{"compound": "N on As's site near the interface of Al2O3 on As-terminated In0.5Ga0.5As(001)", "system": "3.8 Å into the In0.5Ga0.5As from interface 1, the upper As-terminated (001) face of In0.5Ga0.5As against Al2O3", "method": "hybrid DFT (HSE06)", "remark": "one site in one model; shallow levels aren't counted", "q (E_VBM ≤ EF ≤ E_CBM, In0.5Ga0.5As) [e]": 0.00}